Crystal  Space group  Case  Method  Remark  Result
reaction Sc(Me-amd)Cp2* → Sc(CH3NC(CH3)NCH2)Cp2* + H* on Al/Sc-terminated Al3Sc(111) precovered with 2.5 CH3CH(CH2)CH3 per nm²  -  2.03 nm² cell, Me-amd: N,N'-dimethylacetamidinate  RPBE//rev-vdW-DF2  any barrier to entering the layer is left out  transition-state energy referenced to the vapor-phase reactant 2.17 eV
FeAl  Pm-3m, No. 221  tensile loading in the [111] direction, uniaxial stress state  DFT-r2SCAN  a lower, probably false magnetic state was set aside; run without spin, though a magnetic state lies lower at the highest stress; past the first instability in r2SCAN  d_min(Fe–Al) at peak stress (neighbor pairs of the unstrained lattice) 2.44 Å; length of the longest original Fe–Al bond at the stress maximum 3.07 Å; min. Fe-Fe distance at max. stress (neighbors defined at zero strain) 3.01 Å; d_max(Fe–Fe) at peak stress over the neighbour pairs of the undeformed lattice 3.01 Å; min. Al-Al distance at max. stress (neighbors defined at zero strain) 3.01 Å; d_max(Al–Al) at peak stress over the neighbour pairs of the undeformed lattice 3.01 Å